First-principles data

r2SCAN+SOC + Boltzmann transport with a constant relaxation time run on tantalum triselenide (P21/m), r2SCAN-optimized geometry with lattice parameters b < a < c (remark: the same calculation in r2SCAN missed its lab check on Hall coefficients for a constant mean free path; without dispersion, so weakly bound layers or chains may lie too far apart; its Fermi surface is small, so slight doping could change this greatly; the mean Hall coefficient's sign depends on the scattering that is assumed; so anisotropic that a polycrystal's value can lie far from the mean) finished: orientationally averaged weak-field ordinary Hall coefficient at 295 K = -41.4 ×10⁻¹⁰ m³/C